Compound; Case; Functional; Remark; ε(+2/+1) − E_VBM, GaAs [eV]
an As vacancy near the interface of Al2O3 on Ga-terminated GaAs(001); 1.7 Å into the GaAs from interface 1, the upper cation-terminated (001) face of GaAs against Al2O3, at a site bonded to 4 Ga; HISS; "one site in one model; one charge is only metastable; the defect moves or rebonds away from this site; includes a wider rearrangement of the stack; a lower state of another sort isn't counted; not converged with the cell's size; the same calculation in HSE06 missed its lab check"; -0.05